## VO(AsO4) (vanadyl arsenate) (P4/n, No. 85)
HSE06, intrinsic part, bands filled at 300 K results
spin-Hall conductivity (SHC) at the HSE06 level: 1 ħ/e S/cm
HSE06 intrinsic SHC for a spin current polarized along its flow direction: 0 ħ/e S/cm